First-principles data

[a learned potential, on slabs that it relaxed and DFT didn't] AgHg2AlO4 (P2/c): area-weighted surface energy of the Wulff shape (MLIP-relaxed slabs, no DFT relaxation) = 0.56 J m⁻², surface area share of the dominant form in the equilibrium morphology (slabs relaxed by ML potential, not DFT) = 47 %, flatness of the equilibrium crystal shape from slabs relaxed with a machine-learning potential rather than DFT = 1.04, elongation of the Wulff polyhedron based on surface slabs relaxed by a machine-learned force field instead of DFT = 1.57, ECS sphericity from MLFF-relaxed slabs without DFT relaxation = 0.88
[a learned potential, on slabs that it relaxed and DFT didn't] Ga4Re24Zr (I-43m), face: (1 0 0): area-weighted surface energy of the Wulff shape (MLIP-relaxed slabs, no DFT relaxation) = 3.24 J m⁻², surface area share of the dominant form in the equilibrium morphology (slabs relaxed by ML potential, not DFT) = 45 %, flatness of the equilibrium crystal shape from slabs relaxed with a machine-learning potential rather than DFT = 1, elongation of the Wulff polyhedron based on surface slabs relaxed by a machine-learned force field instead of DFT = 1, ECS sphericity from MLFF-relaxed slabs without DFT relaxation = 0.96, Wulff area fraction of {100} from slabs relaxed with a machine-learned potential and not with DFT = 45 %
[a learned potential, on slabs that it relaxed and DFT didn't] Hg15Se2 (P-3m1): area-weighted surface energy of the Wulff shape (MLIP-relaxed slabs, no DFT relaxation) = 0.39 J m⁻², surface area share of the dominant form in the equilibrium morphology (slabs relaxed by ML potential, not DFT) = 36 %, flatness of the equilibrium crystal shape from slabs relaxed with a machine-learning potential rather than DFT = 1.07, elongation of the Wulff polyhedron based on surface slabs relaxed by a machine-learned force field instead of DFT = 1, ECS sphericity from MLFF-relaxed slabs without DFT relaxation = 0.95
[a learned potential, on slabs that it relaxed and DFT didn't] Ca2Cd2Nd (P4/mbm), face: (0 0 1): area-weighted surface energy of the Wulff shape (MLIP-relaxed slabs, no DFT relaxation) = 0.81 J m⁻², surface area share of the dominant form in the equilibrium morphology (slabs relaxed by ML potential, not DFT) = 22 %, flatness of the equilibrium crystal shape from slabs relaxed with a machine-learning potential rather than DFT = 1.05, elongation of the Wulff polyhedron based on surface slabs relaxed by a machine-learned force field instead of DFT = 1, ECS sphericity from MLFF-relaxed slabs without DFT relaxation = 0.98, Wulff area fraction of {001} from slabs relaxed with a machine-learned potential and not with DFT = 7 %
[a learned potential, on slabs that it relaxed and DFT didn't] Al3AuP2Te2 (P-4m2), face: (0 0 1): area-weighted surface energy of the Wulff shape (MLIP-relaxed slabs, no DFT relaxation) = 0.48 J m⁻², surface area share of the dominant form in the equilibrium morphology (slabs relaxed by ML potential, not DFT) = 54 %, flatness of the equilibrium crystal shape from slabs relaxed with a machine-learning potential rather than DFT = 2.43, elongation of the Wulff polyhedron based on surface slabs relaxed by a machine-learned force field instead of DFT = 1, ECS sphericity from MLFF-relaxed slabs without DFT relaxation = 0.77, Wulff area fraction of {001} from slabs relaxed with a machine-learned potential and not with DFT = 54 %
[a learned potential, on slabs that it relaxed and DFT didn't] potassium metaphosphate (P2_13): area-weighted surface energy of the Wulff shape (MLIP-relaxed slabs, no DFT relaxation) = 0.35 J m⁻², surface area share of the dominant form in the equilibrium morphology (slabs relaxed by ML potential, not DFT) = 74 %, flatness of the equilibrium crystal shape from slabs relaxed with a machine-learning potential rather than DFT = 1, elongation of the Wulff polyhedron based on surface slabs relaxed by a machine-learned force field instead of DFT = 1, ECS sphericity from MLFF-relaxed slabs without DFT relaxation = 0.94
[a learned potential, on slabs that it relaxed and DFT didn't] Br19Cs18 (P2/m), face: (3 1 0): area-weighted surface energy of the Wulff shape (MLIP-relaxed slabs, no DFT relaxation) = 0.11 J m⁻², surface area share of the dominant form in the equilibrium morphology (slabs relaxed by ML potential, not DFT) = 65 %, flatness of the equilibrium crystal shape from slabs relaxed with a machine-learning potential rather than DFT = 3.72, elongation of the Wulff polyhedron based on surface slabs relaxed by a machine-learned force field instead of DFT = 1.03, ECS sphericity from MLFF-relaxed slabs without DFT relaxation = 0.68, Wulff area fraction of {310} from slabs relaxed with a machine-learned potential and not with DFT = 15 %
[a learned potential, on slabs that it relaxed and DFT didn't] Hg17Te2 (Pm), face: (0 0 1): area-weighted surface energy of the Wulff shape (MLIP-relaxed slabs, no DFT relaxation) = 0.41 J m⁻², surface area share of the dominant form in the equilibrium morphology (slabs relaxed by ML potential, not DFT) = 28 %, flatness of the equilibrium crystal shape from slabs relaxed with a machine-learning potential rather than DFT = 1.23, elongation of the Wulff polyhedron based on surface slabs relaxed by a machine-learned force field instead of DFT = 1, ECS sphericity from MLFF-relaxed slabs without DFT relaxation = 0.92, Wulff area fraction of {001} from slabs relaxed with a machine-learned potential and not with DFT = 28 %